First-principles data

Task: estimate the r²SCAN+rVV10 result for a free-standing (100) film of 6 cation layers cut from β (C2/m) Ga2O3 (indexed on a 12.2 × 3.0 × 5.8 Å cell, 2×1 cell, with 1 × (O added as a peroxide) on each face per 35 Å² cell) (remark: not checked against measurements).
Answer: mean bond length in cation plane 1 from each surface, averaged over both sides 1.899 angstrom, mean bond length in cation plane 2 from each surface, averaged over both sides 1.929 angstrom and mean bond length in cation plane 3 from each surface, averaged over both sides 1.931 angstrom

Task: estimate the transition-state theory on r²SCAN+rVV10 result for the reaction O-H* + RuCp2 → O-Ru(C5H5)* + CpH (RuCp2 = bis(cyclopentadienyl)ruthenium) on amorphous Al2O3 with 7.2 OH per nm² (1.11 nm² cell, gas at 10 Pa) (remark: this method missed its lab check on sticking probabilities; one patch of a glass that a learned potential made; the slab has a lower form).
Answer: Arrhenius activation energy of the reaction from the adsorbed state at 250 °C 2.09 eV, log10(A / s⁻¹) for the reaction from the adsorbed state at 250 °C 11.8, log10 of the rate constant from the adsorbed state in s⁻¹ at 250 °C -8.3, lg(k_rev/s⁻¹), T = 250 °C 7.3 and log10 of the reaction probability at 250 °C -17.2

Task: estimate the DFT-r2SCAN result for a Ga atom (bonded to 4 O; 3.47 Å from the defect) at interstitial H (charge -1; as H on metal; nearest metals Zn at 1.6 Å, In at 2.1 Å, Zn at 2.8 Å, In at 3.0 Å and Ga at 3.3 Å) in InGaZnO₄ in the amorphous phase (remark: not checked against measurements; a learned potential made the glass; usually not the lowest form at this charge; without the cell's charged background, about 0.2 eV higher per unit of positive charge; with the core hole its sign may differ).
Answer: ΔE_B(Ga 1s, initial state) with respect to the pristine-film Ga average 0.08 eV and initial-state Ga 1s core-level binding energy shift relative to the same atom in the defect-free structure 0.00 eV

Task: estimate the DFT-HSE06 result for non-defect Al-O bond near the interface of a-InGaZnO₄ covered by a-Al₂O₃ (0.8 Å into the amorphous Al2O3 from interface 2, total charge 0, reaction: Al-O + H2 → Al-H + H-O) (remark: one path at one site in one model; the end is hardly a minimum; not checked against measurements).
Answer: energy change from the isolated neutral site and gaseous H₂ to the final state 1.31 eV

Task: estimate the optB86b-vdW on r²SCAN geometries result for lithium replacing silicon in Ti₅Si₃ (pentatitanium trisilicide) [No. 193] (rich limits set by the pure elements or spontaneous vacancies, ignoring other compounds) (remark: not checked against measurements).
Answer: defect formation energy of dissolved Li, Ti-rich chemical potentials, bulk Li reference 1.43 eV and defect formation energy of dissolved Li, Si-rich chemical potentials, bulk Li reference 3.50 eV

Task: estimate the rev-vdW-DF2 result for the surface reaction cyclo[C(CH₃)(SiH₃)CHCHCHCH](ads) → MeCp(ads) + SiH₃(ads) on PtSi(011) with Si termination (b < a < c setting) (remark: not checked against measurements).
Answer: reaction energy at infinite separation of the adsorbed species -0.60 eV

Q: What does DFT-r2SCAN give for Sc-doped layered hexagonal AlN (16.7% of cation sites, layers held flat) (clamped to the wurtzite phase's (0001) plane at -1% biaxial strain, one quasi-random Al40Sc8N48 cell) (remark: not checked against measurements)?
A: The energy referenced to the wurtzite film is 413.8 meV per formula unit.

Task: estimate the rev-vdW-DF2 result for the reaction MoCl* + H* → Mo* + HCl* on Si-terminated hexagonal MoSi2(10-11) (remark: the saddle is mainly another motion than the bond's breaking).
Answer: breaking Mo-Cl bond distance at the TS 4.77 angstrom, TS Cl···H distance (bond formation) 1.31 angstrom, magnitude of the TS imaginary frequency with the slab atoms held fixed 111 1/cm, net Bader charge on the adsorbate in the activated complex -0.03 e and zero-point energy contribution to the forward activation barrier -0.03 eV

Q: What does PBEsol on HSE06 geometries give for interstitial O (charge -2; 0.6 Å into the amorphous SiO2 from the interface at the C face (000-1) of 4H-SiC; nearest its centre are O at 0.0 Å, C at 1.4 Å and Si at 1.7 Å) in a stack of SiO₂/4H-SiC structure (polar faces) after nitridation (remark: atoms' shifts narrowly missed their lab check; one small model of the interface; a lower structure may be missing)?
A: The initial-state O 1s BE shift due to the defect for the atom with the higher of 2 distinct values 3.2 Å from its center is -0.79 eV, the change in initial-state N 1s binding energy caused by the defect at one atom 3.2 Å from its centre is -0.75 eV, the change in initial-state Si 2p binding energy caused by the defect at one atom 3.2 Å from its centre is -1.31 eV and the change in initial-state Si 2p binding energy caused by the defect at one atom 3.3 Å from its centre is -1.06 eV.

Q: What does CCSD(T)//ωB97X-D3(BJ) give for the electron-attachment-induced cleavage of vapor-phase TiHCl into neutral TiH and the atomic chlorine anion (remark: not checked against measurements)?
A: The thermochemical threshold at 0 K is 1.48 eV.

Q: What does binary-encounter-Bethe (BEB) theory on Hartree-Fock orbitals with an ωB97M-V threshold give for gaseous IrBr(CO)2 (name: bromodicarbonyliridium) (remark: not checked against measurements; Hartree-Fock's electronic state may differ from DFT's)?
A: The σ_max (total electron-impact ionization) is 13.8 Å² and the peak position of the electron-impact ionization cross section is 80 eV.

Task: estimate the transition-state theory on r²SCAN+rVV10 result for the reaction [C6H5N]H* + Ru(EtCp)(dmpd) → [C6H5N]Ru(EtCp)* + Hdmpd (Ru(EtCp)(dmpd) = (2,4-dimethylpentadienyl)(ethylcyclopentadienyl)ruthenium) at a full inhibitor layer of aniline (bound by aniline → C6H6N* + ½ H2; 1.9 per nm²) on pristine Ru(0001) (1.57 nm² cell, gas at 10 Pa) (remark: not checked against measurements; with estimated vibrations).
Answer: log10(A / s⁻¹) for the reaction from the adsorbed state at 250 °C 14.0 and log10 of the rate constant from the adsorbed state in s⁻¹ at 250 °C -4.3

Task: estimate the harmonic transition-state theory on RPBE//rev-vdW-DF2 result for the elementary step SiClCH₃* + * → CH₃* + SiCl* on Cu(111).
Answer: base-10 logarithm of the forward reaction rate constant in s⁻¹ at 200 °C -1.6, base-10 logarithm of the forward reaction rate constant in s⁻¹ at 300 °C 0.8, base-10 logarithm of the forward reaction rate constant in s⁻¹ at 400 °C 2.5 and log10 of the reverse rate coefficient in s⁻¹ per surface site at 300 °C, for unit coverages of the reacting species 9.4

Task: estimate the r²SCAN ΔSCF result for amorphous In-Ga-Zn-O (In:Ga:Zn = 1:1:2) (defect-free, quenched sample 2) (remark: such values missed their lab check; a learned potential made the glass).
Answer: Δ(ΔBE) vs. crystalline In₂O₃ (mean O 1s BE minus mean In 3d BE) 0.18 eV, Δ[E_B(O 1s) − E_B(Ga 2p)] (mean binding energies, relative to crystalline β-Ga₂O₃) -0.25 eV and Δ(ΔBE) vs. crystalline ZnO (mean O 1s BE minus mean Zn 2p BE) -0.33 eV

Q: What does DFT-r2SCAN give for Ru at the Σ11 (113) symmetric tilt boundary about [1-10] in fcc Ir (1.17 solute atoms per nm²) (remark: this method missed its lab check; the solute's site lies off the boundary plane)?
A: The impurity segregation energy at its preferred segregation site, relative to its preferred site in bulk iridium (negative if bound) is -0.01 eV.

Task: estimate the RPBE//PBE0-D3(BJ) result for the gas-phase reaction BHI2 → BI + HI (remark: not checked against measurements).
Answer: ΔH_rxn at 298 K 317.5 kJ/mol